With PET-MAD-S 1.6 (machine-learned potential), we obtain for Ge9SiSn2 (P3m1, no. 156) a volume of 25 A^3/atom.
Calculations on Ga2AlN3 (I-4m2) (-2.25% biaxial strain in the (110) plane) with r²SCAN yield a volume of 11 A^3/atom.